Simulation summary

formula; symmetry; functional; remark; ΔHf [eV atom⁻¹]
BiScO3; P4mm, tetragonal; PBE; doubtful: it includes the strain energy of another functional's geometry; -2.17
ordered InGa0.5Al0.5O3; P-6m2, hexagonal; rSCAN; doubtful: it includes the strain energy of another functional's geometry; -2.25
Si2Mo2CN; Cmmm; PBEsol; -; 0.34
IrAl3; P6_3/mmc, hexagonal; rSCAN; doubtful: it includes the strain energy of another functional's geometry; -0.76